First-principles data

| crystal | system | functional | remark | energy of the parent bulk crystal relative to the bulk monoclinic (P21/c) phase [meV per cation] |
|---|---|---|---|---|
| a free-standing (100) film of 8 cation layers cut from tetragonal (P42/nmc) ZrO2 | indexed on a 3.6 × 3.6 × 5.2 Å cell, bare | r2SCAN+rVV10 | not checked against measurements | 60.9 |